First-principles data

## Sc2Sb [P4/nmm, no. 129]
r²SCAN+rVV10 results
elongation ratio of the Wulff shape: 1
flatness of the Wulff polyhedron: 1.13
weighted surface energy of the Wulff shape: 1.17 J/m2
ΔE_f (5 nm particle): -0.695 eV per atom
sphericity Ψ of the equilibrium particle shape: 0.91

## La4O [Pm-3m, no. 221]
r²SCAN+rVV10 results
remark: with most of the surface rearranged
elongation ratio of the Wulff shape: 1
flatness of the Wulff polyhedron: 1
surface area fraction of the dominant form on the equilibrium crystal shape: 45 %
weighted surface energy of the Wulff shape: 0.885 J/m2
ΔE_f (5 nm particle): -1.041 eV per atom
sphericity Ψ of the equilibrium particle shape: 0.95

## altaite (lead telluride)
r²SCAN+rVV10 results
elongation ratio of the Wulff shape: 1
flatness of the Wulff polyhedron: 1
weighted surface energy of the Wulff shape: 0.39 J/m2
ΔE_f (5 nm particle): -0.383 eV per atom
sphericity Ψ of the equilibrium particle shape: 0.93

## arsenopyrite iron arsenic sulfide
r²SCAN+rVV10 results
elongation ratio of the Wulff shape: 1.03
flatness of the Wulff polyhedron: 1.106
surface area fraction of the dominant form on the equilibrium crystal shape: 25 %
weighted surface energy of the Wulff shape: 1.62 J/m2
ΔE_f (5 nm particle): -0.221 eV per atom
sphericity Ψ of the equilibrium particle shape: 0.92

## Sc4Zn3Al [R-3m]
r2SCAN meta-GGA results
elongation ratio of the Wulff shape: 1.01
flatness of the Wulff polyhedron: 1
weighted surface energy of the Wulff shape: 1.513 J/m2
ΔE_f (5 nm particle): -0.208 eV per atom
sphericity Ψ of the equilibrium particle shape: 0.96

## LiCu2PSe4 [I-42m, no. 121]
r²SCAN+rVV10 results
remark: with most of the surface rearranged
elongation ratio of the Wulff shape: 1.03
flatness of the Wulff polyhedron: 1
surface area fraction of the dominant form on the equilibrium crystal shape: 69 %
weighted surface energy of the Wulff shape: 0.46 J/m2
ΔE_f (5 nm particle): -0.349 eV per atom
sphericity Ψ of the equilibrium particle shape: 0.92

## InGe2Sb [I-42d]
r²SCAN+rVV10 results
elongation ratio of the Wulff shape: 1
flatness of the Wulff polyhedron: 1.08
weighted surface energy of the Wulff shape: 0.713 J/m2
ΔE_f (5 nm particle): 0.238 eV per atom
sphericity Ψ of the equilibrium particle shape: 0.95

## LiZrS2 [R3m, no. 160]
r2SCAN meta-GGA results
elongation ratio of the Wulff shape: 1
flatness of the Wulff polyhedron: 1.45
surface area fraction of the dominant form on the equilibrium crystal shape: 43 %
weighted surface energy of the Wulff shape: 0.513 J/m2
ΔE_f (5 nm particle): -1.632 eV per atom
sphericity Ψ of the equilibrium particle shape: 0.87

## Ba7Sb3O2 [I4/mmm, no. 139]
r2SCAN meta-GGA results
elongation ratio of the Wulff shape: 1
flatness of the Wulff polyhedron: 1.154
surface area fraction of the dominant form on the equilibrium crystal shape: 27 %
weighted surface energy of the Wulff shape: 0.42 J/m2
ΔE_f (5 nm particle): -1.655 eV per atom
sphericity Ψ of the equilibrium particle shape: 0.93

## Mn2Co [Imma]
r2SCAN meta-GGA results
elongation ratio of the Wulff shape: 1.01
flatness of the Wulff polyhedron: 1.07
surface area fraction of the dominant form on the equilibrium crystal shape: 36.5 %
weighted surface energy of the Wulff shape: 2.08 J/m2
ΔE_f (5 nm particle): 0.099 eV per atom
sphericity Ψ of the equilibrium particle shape: 0.95

## lanthanum stannate [C2/m, no. 12]
r²SCAN+rVV10 results
remark: with most of the surface rearranged
elongation ratio of the Wulff shape: 1.04
flatness of the Wulff polyhedron: 1.1
weighted surface energy of the Wulff shape: 1.046 J/m2
ΔE_f (5 nm particle): -2.481 eV per atom

## Hf3PtN [Cmcm, no. 63]
r2SCAN meta-GGA results
elongation ratio of the Wulff shape: 1.08
flatness of the Wulff polyhedron: 1.03
surface area fraction of the dominant form on the equilibrium crystal shape: 34.9 %
weighted surface energy of the Wulff shape: 2.14 J/m2
ΔE_f (5 nm particle): -1.086 eV per atom
sphericity Ψ of the equilibrium particle shape: 0.94